Computed values

Q: What does PBEsol ΔSCF on r2SCAN+rVV10 geometries give for a C atom (bonded to 3 C and Ru) of intact adsorbed Ru(EtCp)2 on bare Rh(111) (coverage 1.01 per nm²) (remark: its lab check passed, but had no case like this; partly dissociated, with a bond stretched by over 18%; a charge-transfer final state, so the main line may lie higher)?
A: The core-level C 1s binding energy (from the Fermi level, calibrated to one measured line) is 284.79 eV.

Q: What does HSE06 (partly with r2SCAN force constants) + T-matrix and Boltzmann transport give for C on O's site in rutile SnO2 in P42/mnm (charge -1, 1 unpaired electron, no free-carrier scattering, 1e20 defects/cm³, averaged over directions) (remark: the same calculation in r2SCAN missed its lab check on dopants that give free carriers; the defect's scattering is probably a little low; leaves out scattering by the defect's spin or reorientation)?
A: The reduction of the lattice thermal conductivity at 300 K is 9.2 % and the added thermal resistivity at 300 K is 2.1 m K/kW.

Task: estimate the r2SCAN+rVV10 with HSE06 band edges result for the Liᵢ defect in Al₂SbAs in P4̄m2 (ordered compound, μi set to the pure elements) (remark: a lower state may be missing; not checked against measurements).
Answer: formation energy with Fermi level in mid gap -0.63 eV and most stable charge with Fermi level in mid gap 1 e

Q: What does DD-PBE0 on HSE06 geometries give for Ti on Mg's site next to interstitial H in MgO in Fm-3m (charge 0, spin 1/2, about Cs symmetry, nucleus: H with 1 Ti at 1.62 Å and 3 Mg at 1.84 to 1.88 Å, part of the defect, 1.62 Å from the atom with the most spin)?
A: The isotropic ¹H hyperfine coupling a is -61.5 MHz, the axial ¹H hyperfine coupling b (A∥ = a + 2b) is 15.1 MHz and the net spin on the atom (in its Voronoi cell) is 0.006 electrons.

Q: What does optB88-vdW//rev-vdW-DF2 give for CH2CHCH2 adsorbed on Al/Ir-terminated IrAl(110) precovered with 5.9 Al(CH3) per nm² (1.02 nm² cell) (remark: the same calculation in rev-vdW-DF2 missed its lab check on clean surfaces; it binds differently on the clean surface)?
A: The change in adsorption energy from the clean surface (positive if weaker) is 2.06 eV.

Q: What does r2SCAN+rVV10 give for one N2 molecule in amorphous SiOₓ with x = 1.5 (modelled as Si44O66) (at one cell's lowest site, centred 3.29 Å from the nearest atom of the undisturbed glass, closest contact N to O 3.18 Å, at rest) (remark: the glass is a bond-switching model)?
A: The Bader charge of the molecule is -0.01 e, the bond length in the molecule is 1.112 Å, the largest displacement of an atom of the glass is 0.02 Å and the strain energy of the glass is 0.00 eV.

Q: What does r2SCAN on r2SCAN+rVV10 geometries give for a C atom (bonded to O and 2 C) of intact adsorbed hexafluoroacetylacetone (enol) on In₀.₅Ga₀.₅As(110) (clean surface) (surface concentration Γ = 0.69 nm⁻²) (remark: the alloy is an ordered stand-in; less sure, as electrons probably drifted into a level that the hole pulls down)?
A: The Bader charge of C (with the core hole, counting its charge) is -0.51 e and the adsorbate's gain of Bader electrons with the core hole (which overstates the charge transfer) is 0.41.

Task: estimate the r2SCAN-D4/SMD//B3LYP-D4 result for Si–Cl bond cleavage by F⁻ in Si(SiH₃)₃–Cl (a cluster model of halogen-etched silicon) in aqueous solution (3 additional explicit H₂O, etchant at 1 mol L⁻¹, associative reaction path) (remark: this method missed its lab check; no saddle was found, so a constrained structure stands in for it).
Answer: Gibbs energy of the second transition state relative to the separated reactants (Si-Cl breaks, 25 °C) -14.2 kJ/mol

Task: estimate the RPBE on rescaled r2SCAN geometries result for a free-standing 0.67 nm thick (100) film of NbP in I41md (4 atomic layers, with 2.6 Cl atoms/nm² adsorbed in an ordered layer on the top face).
Answer: density of states at the Fermi level (per atom of the conductor) 0.551 states/(eV atom)

Task: estimate the transition-state theory on HSE06-D3(BJ)//r2SCAN+rVV10 result for the reaction O-SnMe3* + NH3 → O-SnMe2(NH2)* + CH4 (co-reactant's ligand exchange; following O-H* + SnMe4 → O-SnMe3* + CH4; the grafted Sn is bonded to one O of the surface) on α-cristobalite SiO2(101) with 4.9 single silanols per nm² (1.63 nm² cell) (remark: r2SCAN+rVV10 missed its lab check on barriers; a higher saddle may lie on the way).
Answer: log10 of the rate of crossing the barrier in s⁻¹ (from the gas at 1 Torr, per free site, 100 °C) -13.0, log10 of the rate of crossing the barrier in s⁻¹ (from the gas at 1 Torr, per free site, 200 °C) -9.9, log10 of the rate of crossing the barrier in s⁻¹ (from the gas at 1 Torr, per free site, 300 °C) -7.8, log10 of the rate of crossing the barrier in s⁻¹ (from the gas at 1 Torr, per free site, 400 °C) -6.4, log10 of the rate constant of crossing the barrier in s⁻¹ (from the adsorbed state, 100 °C) -11.2 and log10 of the rate constant of crossing the barrier in s⁻¹ (from the adsorbed state, 200 °C) -6.4

Q: What does optB88-vdW//rev-vdW-DF2 give for the reaction RhF6* → RhF5* + F* on Al/Rh-terminated RhAl(110) precovered with 4.0 C2H5 per nm² (1.01 nm² cell) (remark: the same calculation in rev-vdW-DF2 missed its lab check on clean surfaces' barriers; the layer rearranges into a higher form than its reference, and a lower one may exist; any barrier to entering the layer is left out)?
A: The energy of the transition state relative to the gas-phase reactant is -7.14 eV.

Q: What does r²SCAN give for a vacant Ga site near the interface of Al₂O₃ on a GaAs(001) substrate with Ga termination (at 3.2 Å into GaAs off interface 1, the cation-terminated GaAs (001) upper face bordering Al₂O₃, with bonds to 4 As) (remark: one site in one model; includes a wider rearrangement of the stack; the defect moves or rebonds away from this site; not converged with the cell's size; the same calculation in HSE06 missed its lab check)?
A: The effective correlation energy U (charge +2) is -0.15 eV, the effective correlation energy U (charge +1) is 0.95 eV and the effective correlation energy U (charge 0) is -0.19 eV.

Q: What does r²SCAN give for C_As–Va_As in zinc blende AlAs (charge +2, Cs symmetry, local vibrational mode: the 7th highest of 8, in a phonon gap) (remark: its lab check passed, but had no case like this; the structure may be metastable in r2SCAN)?
A: The harmonic wavenumber is 264 cm-1 and the harmonic wavenumber (¹³C in place of ¹²C at the defect's C) is 263 cm-1.

Q: What does r2SCAN on HSE06 geometries give for F on O's site next to Hf on Ge's site in alpha-quartz GeO2 in P3121 (charge 0, spin 1/2, about C1 symmetry, nucleus: O with 2 Ge at 1.74 to 1.77 Å, 1.77 Å from the atom with the most spin, the lower in isotropic coupling's size of 2 such) (remark: this charge is never the stable one; in a test radical the isotropic part was over 25% off the all-electron value)?
A: The isotropic ¹⁷O hyperfine coupling a is -65.0 MHz and the axial ¹⁷O hyperfine coupling b (A∥ = a + 2b) is -10.9 MHz.

Task: estimate the LAK on r2SCAN geometries result for an O atom (bonded to 2 In and 1 Ga at 1.90 to 2.21 Å) in amorphous In-Ga oxide (In:Ga = 2:1) (defect-free, quenched sample 3) (remark: such values missed their lab check; a learned potential made the glass).
Answer: quadrupole coupling C_Q of ¹⁷O 4.24 MHz

Q: What does r²SCAN give for Heᵢ migration in OsAl in Pm3̄m (at the highest-energy saddle point for 3D diffusion, He coordinated by 1 Os and 2 Al)?
A: The Bader charge of He is -0.18 e and the Bader volume of He is 3.6 Å³.

Q: What does B3LYP-D4/C-PCM give for the second intermediate in the aqueous cleavage of the Si-Si bond of SiH3-SiH3 (a cluster model of silicon) by OH⁻ (1 further explicit water, etchant at 1 mol/L, associative path; at this point: with the bond broken and a new group on the center)?
A: The Si-Si distance (bond to the leaving group) is 4.163 Å, the Si-O distance (new bond) is 1.654 Å and the angle between the new bond and the bond to the leaving group is 46 degrees.

Q: What does HSE06 on r2SCAN geometries give for a Ga atom (bonded to 4 O; 3.63 Å from the defect) at an O vacancy holding one H (charge +1; as H on metal; the missing O was bonded to 2 Ga; nearest metals Ga at 1.8 Å, Ga at 2.0 Å, Ga at 2.7 Å, In at 3.3 Å and In at 3.6 Å) in amorphous In-Ga-O with In:Ga = 1:2 (remark: such values missed their lab check; a learned potential made the glass)?
A: The quadrupole coupling C_Q of ⁷¹Ga is 20.9 MHz.

Q: What does r2SCAN+rVV10//rev-vdW-DF2 give for CH₃C(CH₃)NCCH₂* → CH₃CCH₃* + CH₂CN* on the Al/Cu-terminated η2-CuAl(001) surface, indexed with b < c < a (remark: the same calculation in rev-vdW-DF2 missed its lab check)?
A: The activation barrier from the adsorbed reactant is 1.04 eV.

Q: What does PBEsol on r2SCAN+rVV10 geometries give for a shorted FeCAP made of (111)-oriented Pca21 Hf₀.₅Zr₀.₅O₂ and Ru(0001) electrodes (6 cation planes thick, ordered alloy, hcp Ru strained to fit the film, abrupt single-domain model, polarization counted from cubic fluorite, with Sc in place of all the outermost cations and 1/2 O removed for each outermost cation at its top interface, at the bottom electrode) (remark: the same calculation in r2SCAN+rVV10 missed its lab check; includes any change in the interface's bonding)?
A: The change in the electron barrier on polarization switching (pointing away from the electrode minus toward it) is -0.16 eV.

Task: estimate the HSE06 on r2SCAN geometries result for an extra Co atom in amorphous La2Hf2O7 (charge +2, mean over cells) (remark: not checked against measurements; a learned potential made the glass).
Answer: barrier to migrate 10 Å from its lowest site 2.13 eV

Task: estimate the PBEsol ΔSCF on r2SCAN+rVV10 geometries result for a W atom (in C8H20N3W; bonded to 3 N, and to N of the surface) of the adsorbed product of the step N-W(NtBu)2(NMe2)* + NH3 → N-W(NtBu)2(NH2)* + HNMe2 (earlier: W(NtBu)2(NMe2)2 binds at N-H and loses NMe2 as HNMe2) on Si₃N₄(0001) (β phase, NH₂: 6.0 nm⁻², NH: 6.0 nm⁻²) (surface concentration Γ = 0.67 nm⁻²) (remark: its lab check passed, but had no case like this; its calibration, in a metal, may not carry over; the product may have lower forms; less sure for a transition metal in a compound).
Answer: core-level W 4f7/2 binding energy (from the vacuum level of the adsorbate-free surface, calibrated to one measured line) 37.17 eV

Task: estimate the r2SCAN+rVV10 result for the reaction H* → H(g) (desorption of a radical) at a surface In atom on H/InN(0001) (three out of four top-layer atoms carry H, 1.30 nm² simulation cell) (remark: not checked against measurements).
Answer: desorption energy 2.53 eV

Task: estimate the binary-encounter-Bethe (BEB) theory on G0W0 levels//ωB97X-D3(BJ) result for gaseous Si(nPr)(OMe)3 (name: trimethoxy(propyl)silane) (remark: not checked against measurements).
Answer: total electron-impact ionization cross section at 100 eV 25.5 Å², total electron-impact ionization cross section at 200 eV 20.6 Å², total electron-impact ionization cross section at 500 eV 12.2 Å² and total electron-impact ionization cross section at 1000 eV 7.45 Å²

Task: estimate the RPBE on rescaled rev-vdW-DF2 geometries result for near-surface diffusion of atomic O into the Ru(0001) slab (O overlayer of areal density 15.7 nm⁻² (9 atoms per cell), most weakly held atom penetrating from its optimal site on the surface to its optimal site no more than 2.15 Å beneath it, remainder left adsorbed) (remark: not checked against measurements).
Answer: overall barrier (without zero-point energy) 4.73 eV

Task: estimate the HSE result for the Sc_Hf defect in HfSiO₄ in I4₁/amd (charge +1, spin 1, about C1 symmetry, nucleus: Si with 4 O at 1.60 to 1.67 Å, 3.28 Å from the atom with the most spin) (remark: a lower, rearranged state exists; the isotropic part lacks core polarization).
Answer: principal ²⁹Si hyperfine value (smallest in size) 12.0 MHz, principal ²⁹Si hyperfine value (middle in size) 12.7 MHz and principal ²⁹Si hyperfine value (largest in size) 13.5 MHz

Task: estimate the HSE result for C at an interstitial site near the interface of nitrided SiO₂ on 4H-SiC(112̄0) (defect bonded to 1 O and 1 Si at q = +2 and to 1 O and 2 Si at q = -1, located in amorphous SiO₂ 5.3 Å from interface 2) (remark: one site in one model; one charge is only metastable; includes a wider rearrangement of the stack; this method missed its lab check).
Answer: vertical level above valence band of 4H-SiC (charge +1 to 0) 1.10 eV, relaxation energy after the vertical transition (charge +1 to 0) 1.22 eV and mass-weighted displacement ΔQ between the charge states (+1/0) 2.0 amu^½ Å

Q: What does r²SCAN give for Si_As–Va_Ga in zinc blende GaAs in F4̄3m (μ_tot(q = -2) = 0 μB, μ_tot(q = -3) = 1 μB) (remark: the pair isn't bound at some charges; such barriers missed their lab check, and real ones can be far lower)?
A: The classical capture barrier from the configuration-coordinate curves (electron capture at charge -2) is 0.01 eV, the Marcus capture barrier (electron capture at charge -2) is 0.01 eV and the Marcus capture barrier (hole capture at charge -3) is 1.32 eV.

Task: estimate the r²SCAN result for the Cu_Ti defect in anatase TiO₂ (μ_tot(q = +2) = 5 μB, μ_tot(q = +1) = 4 μB) (remark: the same atoms are lower as another defect; from an extrapolated curve; such values missed their lab check).
Answer: relaxation energy (charge +2, from the geometry of charge +1) 0.66 eV and Huang Rhys factor (charge +2, from the geometry of charge +1) 16

Q: What does r2SCAN+rVV10 on rescaled r2SCAN geometries give for C bound to the Zr vacancy in ZrSi₂ in Cmcm (C coordinated by 3 Si and 1 Zr) (remark: not checked against measurements)?
A: The binding energy of interstitial C to the vacancy (positive if they attract, without zero-point energy) is 1.24 eV and the binding energy of interstitial C to the vacancy (positive if they attract, with zero-point energy from r2SCAN) is 1.25 eV.

Task: estimate the HSE06 on r2SCAN+rVV10 geometries result for a free-standing (100) film of 6 cation layers cut from antipolar orthorhombic (Pbca) HfO2 (indexed on a 10.0 × 5.2 × 5.0 Å cell, with 2 HF taken up on each face per 26 Å² cell) (remark: not checked against measurements; the bare film is only metastable).
Answer: energy change from the bare film (per HF taken up, negative if favorable) -2.269 eV

Q: What does r2SCAN molecular dynamics give for the recoil ejection of WH from the surface of initially bare W(110), then modified (added H: 14.2 per nm²) (kick along the outward normal to the group WH as a whole with ligands that it shared with its neighbours, which has 10 W-W, 2 W-H and 2 H-W bonds to the surface and whose W lies 1.10 Å below the highest atom, 0.85 nm² cell at 0 K, one trajectory after a recoil of 11.74 eV, the departing fragment being the kicked atoms with any ligands that hung on them, less any that have broken away)?
A: The magnetic moment within the departing fragment's atomic spheres (at 16.19 fs) is 0.00 μB, the magnetic moment within the departing fragment's atomic spheres (at 31.59 fs) is 1.43 μB, the magnetic moment within the departing fragment's atomic spheres (at 48.69 fs) is 2.16 μB, the magnetic moment within the departing fragment's atomic spheres (at 70.22 fs) is 2.71 μB, the magnetic moment within the departing fragment's atomic spheres (at 94.42 fs) is 3.54 μB and the magnetic moment within the departing fragment's atomic spheres (at 125.22 fs) is 4.02 μB.